the P-4m2 phase of GaAlAs2 with zinc substituted for 3.12% of its gallium atoms (3.4×10²⁰ dopants per cm³) (ordered alloy, neutral dopants in a periodic supercell, undoped r2SCAN lattice parameters, without SOC) was studied in r²SCAN (remark: not checked against measurements), where its position of the Γ conduction-band minimum relative to E_c before doping equals 0.074 eV, its doping-induced shift of the Γ valley relative to the conduction band edge equals -0.002 eV, its energy of the conduction valley at 0.94 along Γ→M above the CBM, undoped host equals 0.304 eV and its doping-induced change in the energy of the conduction valley at 0.94 of the way along Γ→M relative to the CBM equals -0.007 eV.